{"compound": "Ga2AlP2Sb", "space_group": "Cm", "method": "LDA", "shear modulus (VRH average) [GPa]": 43.39, "Hill-averaged Young's modulus [GPa]": 109.7, "Poisson's ratio νH in the Hill approximation": 0.265, "Vickers hardness (empirical model) [GPa]": 6.552, "polycrystalline longitudinal elastic wave velocity vl [km/s]": 5.595}